DFT results

Task: estimate the r2SCAN+U+rVV10 result for HfVBr6 in P-31m.
Answer: ΔE to next VB (same spin) 0.00 eV

Task: estimate the DFT-r2SCAN result for CaAg6Sn6 in Immm.
Answer: real permittivity ε′ at 633 nm -16 and imaginary dielectric function ε_2(633 nm) 27

Q: What does r2SCAN+rVV10 give for TlK4I5 in I4/mmm?
A: The V_zz(Tl) is 0.46 ×10²¹ V/m² and the η_Q(Tl) is 0.00.

Q: What does DFT-r2SCAN give for HfZr3Sn2C2 in P3m1?
A: The interband ε_2 averaged over 800–2500 nm is 22.

Q: What does r2SCAN+rVV10 give for PuAg3Br7 in Cm?
A: The electron effective mass is 24.00 m_0.

Task: estimate the r2SCAN+U result for Co3Ba2F10 in C2/m.
Answer: electron occupation of the 5p subshell per barium atom 6.0, VBM-referenced center of mass of the occupied Ba 5p partial DOS -10.86 eV, electron occupation of the 3d subshell per cobalt atom 7.1, VBM-referenced center of mass of the occupied Co 3d partial DOS -2.22 eV, electron occupation of the 2p subshell per fluorine atom 5.8 and VBM-referenced center of mass of the occupied F 2p partial DOS -3.85 eV

Q: What does DFT-r2SCAN give for AuY6Se2S3 in C2/m?
A: The bulk elastic modulus is 81 GPa.

Q: What does DFT-r2SCAN give for Ba2Pt2Al in C2/c?
A: The perceptual lightness L* is 78, the CIELAB a* is 1, the CIELAB b* is 11 and the C*_ab is 11.

Q: What does r2SCAN shifted to the HSE06 gap give for MoSr3O6 in P1?
A: The refractive index at 589 nm in a direction 53° from the b axis is 2.15, the refractive index at 589 nm for light polarized at 25° to a is 2.17 and the n (λ = 589 nm, E at 23° to c) is 2.17.

Q: What does DFT-r2SCAN give for Pt7Sr2BaB2 in R-3m?
A: The imaginary part of the interband dielectric function at 0.5 eV is 39, the imaginary part of the interband dielectric function at 0.75 eV is 37, the imaginary part of the interband dielectric function at 1 eV is 53, the imaginary part of the interband dielectric function at 1.25 eV is 38, the imaginary part of the interband dielectric function at 1.5 eV is 27 and the imaginary part of the interband dielectric function at 2 eV is 14.

Q: What does r2SCAN+rVV10 give for Pu2O2BrCl in P4mm?
A: The shortest Pu–O distance is 2.32 Å, the shortest Pu–Cl distance is 3.10 Å and the shortest Pu–Br distance is 3.20 Å.

Task: estimate the DFT-r2SCAN result for Ag4ScLa5 in P4/mmm.
Answer: La 5d contribution to N(E_F) in states per eV per La atom 1.09, La 4f contribution to N(E_F) in states per eV per La atom 0.12, Sc 3d contribution to N(E_F) in states per eV per Sc atom 1.32 and Ag 4d contribution to N(E_F) in states per eV per Ag atom 0.067

Task: estimate the r2SCAN+rVV10 shifted to the HSE06 gap result for Ca3SbAs in Pmmn.
Answer: computed onset energy in excess of the band gap E_g 0.48 eV, direct absorption onset at α = 10 μm⁻¹ 2.17 eV, linear absorption coefficient (direct transitions, 589 nm) 6.6 per μm and ideal solar cell efficiency η (thickness L = 0.5 μm, direct absorption) 18.6 %

Task: estimate the DFT-r2SCAN result for ordered Zr0.5Ti0.5Au2 in P4/mmm.
Answer: V/N 17.9 Å3/atom

Q: What does DFT-r2SCAN give for Pt2Zr2Sr in I4/mmm?
A: The DOS at the Fermi level (SOC included) is 0.52 per eV per atom.

Q: What does r2SCAN+U give for Cr4Mn3AcO12 in Im-3?
A: The V/N is 10.3 Å3/atom.